Computed values

Q: What does DFT-PBEsol give for the (110) surface of HfTiGe2Si2 (F222) (6.5 Å film)?
A: The surface energy is 1.82 J/m2.

Q: What does PET-MAD-S 1.6 (machine-learned potential) give for the (100) surface plane of dicesium trisulfide (#36) (11.4 Å thick film)?
A: The surface energy is 0.20 J/m2.

Q: What does PET-OMat-S (machine-learned potential) give for the (010) surface of HfTa2NbC4 (C2/m) (7.9 Å film)?
A: The surface energy is 3.03 J/m2.

Task: estimate the DFT-PBE result for the (11-20) surface plane of PtSeTe (#156) (3.9 Å thick film).
Answer: surface energy 0.44 J/m2

Q: What does DFT-PBEsol give for the (010) surface of Pb3Cd2Se5 (C2/m) (6.0 Å film)?
A: The surface energy is 0.19 J/m2.

Task: estimate the rigid-ion Morse (force field) result for the (010) surface of TiSnO4 (Cmmm) (13.4 Å film).
Answer: surface energy 1.80 J/m2

Task: estimate the DFT-PBE result for the (110) surface plane of D03 Fe3Ga (4.0 Å thick film) (remark: doubtful: it includes the strain energy of another functional's geometry).
Answer: surface energy 1.70 J/m2

Q: What does DFT (r2SCAN) give for the (100) surface plane of ordered Sc0.6In0.4N (#12) (9.2 Å thick film)?
A: The surface energy is 2.61 J/m2.

Q: What does SCAN give for the (010) surface of Ta2O5 (Cmmm) (13.1 Å film) (remark: doubtful: it includes the strain energy of another functional's geometry)?
A: The surface energy is 0.82 J/m2.

Task: estimate the DFT (LDA) result for the (10-10) surface plane of InSc2N3 (#164) (5.6 Å thick film) (remark: doubtful: it includes the strain energy of another functional's geometry).
Answer: surface energy 2.94 J/m2

Q: What does DFT (LDA) give for the (110) surface plane of Li2PdGa (#216) (10.6 Å thick film) (remark: doubtful: it includes the strain energy of another functional's geometry)?
A: The surface energy is 1.07 J/m2.

Task: estimate the DFT-PBEsol result for the (10-10) surface plane of HfZr2CN2 (#164) (11.2 Å thick film).
Answer: surface energy 2.96 J/m2

Task: estimate the PET-OMAD-S+D3(BJ) (machine-learned potential) result for the (010) surface plane of YSc2In2N5 (#44) (9.4 Å thick film).
Answer: surface energy 1.54 J/m2

Q: What does PET-OMat-S (machine-learned potential) give for the (010) surface plane of ordered Ga0.8Al0.2As (#8) (6.0 Å thick film)?
A: The surface energy is 0.62 J/m2.

Q: What does DFT (r2SCAN) give for the (010) surface plane of TiNbCN (#12) (4.6 Å thick film)?
A: The surface energy is 3.20 J/m2.

Q: What does PET-OMat-S (machine-learned potential) give for the (010) surface plane of ordered W0.6Mo0.4 (#69) (8.9 Å thick film)?
A: The surface energy is 3.04 J/m2.

Q: What does DFT-PBEsol give for the (11-20) surface plane of TaWMo (#156) (9.1 Å thick film) (remark: doubtful: it includes the strain energy of another functional's geometry)?
A: The surface energy is 3.19 J/m2.

Q: What does DFT (r2SCAN) give for the (110) surface of SnPtTe4 (Imma) (11.4 Å film) (remark: doubtful: it includes the strain energy of another functional's geometry)?
A: The surface energy is 0.33 J/m2.

Task: estimate the MACE-MPA-0 (machine-learned potential) result for the (100) surface plane of magnesium metasilicate (#12) (15.5 Å thick film).
Answer: surface energy 0.86 J/m2

Measurements on SiO2 (amorphous) find a mean surface energy of 0.26 J/m² (296 K, total surface energy (enthalpy), heat of solution).
Q: What does SevenNet-l3i5+D3(BJ) (machine-learned potential) give for the (001) surface of α-cristobalite SiO2 (P41212) (5.3 Å film)?
A: The surface energy is 2.13 J/m2.

Q: What does DFT-PBEsol give for the (100) surface plane of WGeSi (#63) (9.2 Å thick film)?
A: The surface energy is 2.18 J/m2.

Q: What does revPBE+D3(BJ) give for the (110) surface of zinc-blende AlAs (F-43m) (8.0 Å film)?
A: The surface energy is 1.11 J/m2.

Q: What does DFT-PBEsol give for the (110) surface plane of TaTiC2 (#123) (8.8 Å thick film)?
A: The surface energy is 1.75 J/m2.

Q: What does DFT (r2SCAN) give for the (11-20) surface plane of HCdOCl (#186) (7.3 Å thick film)?
A: The surface energy is 0.46 J/m2.